Calculated properties

| Compound | Symmetry | System | Theory | Tensile surface stress averaged over directions [N/m] |
|---|---|---|---|---|
| (001)-oriented ordered Cd$_{0.25}$Zn$_{0.75}$Se surface | P$\bar{4}$m2 | top layer a half-occupied layer of Zn, then Se, Zn, Se and Cd | r2SCAN+rVV10 | -0.1 |
| (012)-oriented SbAsSe$_3$ surface | P2$_1$/m | top layer Se, then Se and Sb | r2SCAN+rVV10 | -0.5 |
| (210)-oriented Cd$_4$BeTe$_5$ surface | I$\bar{4}$ | top layer Te, then Cd$_4$BeTe$_3$ | r2SCAN+rVV10 | 0.3 |
| (110)-oriented bismuth oxyselenide surface | C2/c | top layer Se, then Bi | r2SCAN+rVV10 | -0.8 |
| (100)-oriented UTeS surface | Pnma | top layer U, then S | r2SCAN | -0.2 |
| (010)-oriented ZrAu$_3$ surface | Pmmn | top layer a half-occupied layer of Au, then ZrAu | r2SCAN | 0.8 |
| Zr | P63/mmc | (10-10) surface, ending in Zr over 2 Zr | r2SCAN | 1.4 |
| (010)-oriented MgTi$_4$N$_5$ surface | Immm | top layer MgTi$_4$N$_5$, then MgTi$_4$N$_5$ | r2SCAN | 3.8 |
| (111)-oriented Ni$_2$TiIn surface | Fm$\bar{3}$m | top layer a half-occupied layer of In, then Ni | r2SCAN | 3.3 |
| Nb2BN | Cmcm | (110) surface, ending in Nb over N, Nb and B | r2SCAN | 1.1 |
| (100)-oriented ZrRhGe surface | Pnma | top layer Zr, then Rh | r2SCAN | -1.4 |
| Co5Ni4 | I4/mmm | (100) surface, ending in Co2Ni over CoNi2 | r2SCAN | 1.3 |